InGaZnO4 (R3m) with H on 6.25% of the O sites (3.1×10²¹ cm⁻³), crystal with Ga and Zn in separate layers, periodic array of neutral dopants, site beside 1 Ga and 3 Zn, at the undoped r2SCAN lattice, no spin-orbit coupling by HSE06 on r2SCAN geometries (remark: not checked against measurements; the Fermi level is uncertain) → electron Fermi energy referenced to the conduction band edge 1.552 eV
3C-SiC (F-43m) with Bi on 3.7% of the C sites (1.8×10²¹ cm⁻³), periodic array of neutral dopants, at the undoped r2SCAN lattice, no spin-orbit coupling by DFT (r2SCAN) (remark: not checked against measurements) → electron Fermi energy referenced to the conduction band edge 0.611 eV
hexagonal ZnO (P63mc) with Sb substituting for 2.78% of the Zn atoms (1.2×10²¹ cm⁻³), non-SOC calculation, ordered array of charge-neutral dopants, undoped r2SCAN cell parameters, dopant point group 3m by DFT (r2SCAN) (remark: not checked against measurements; another form is close in energy, and other methods may prefer it) → electron Fermi energy referenced to the conduction band edge 0.799 eV
heavily arsenic-doped 3C-SiC (F-43m, doping concentration 1.8×10²¹ cm⁻³, 3.7% C-site substitution), regularly spaced neutral dopants, constrained to the pristine r2SCAN cell, no SO coupling by DFT (r2SCAN) (remark: not checked against measurements) → penetration of the Fermi level into the rigid conduction band of the undoped host filled with as many electrons 0.711 eV, density of states at the Fermi energy for a rigid-band model of the pristine host with equal electron density 4.3e+21 per eV per cm³
hexagonal ZnO (P63mc) in which Ga substitutes for 2.08% of the Zn (dopant concentration 8.8×10²⁰ cm⁻³), regularly spaced neutral dopants, constrained to the pristine r2SCAN cell, no SO coupling by LAK on r2SCAN geometries (remark: not checked against measurements) → electron Fermi energy referenced to the conduction band edge 1.023 eV
Si3Ge (P-4m2) with As on 4.17% of the Si sites (1.5×10²¹ cm⁻³), ordered alloy, periodic array of neutral dopants, site beside 2 Si and 2 Ge, at the undoped r2SCAN lattice, site symmetry mm2, no spin-orbit coupling by LAK on r2SCAN geometries (remark: not checked against measurements; another form is close in energy, and other methods may prefer it; the sampled k-points may miss some valleys) → electron Fermi energy referenced to the conduction band edge 0.442 eV
hafnium-doped R3m InGaZnO4 with a dopant concentration of 3.1×10²¹ cm⁻³ (25% of the gallium sites), Ga and Zn ordered into separate layers, periodic impurities in the neutral charge state, lattice vectors from r2SCAN before doping, SOC off by HSE06 on r2SCAN geometries (remark: not checked against measurements; the Fermi level is uncertain) → electron Fermi energy referenced to the conduction band edge 2.042 eV
cubic SiC (3C, F-43m) doped with 4.5×10²⁰ cm⁻³ Bi (0.926% of the Si sites), regularly spaced neutral dopants, constrained to the pristine r2SCAN cell, no SO coupling by TASK on r2SCAN geometries (remark: not checked against measurements) → electron Fermi energy referenced to the conduction band edge 0.321 eV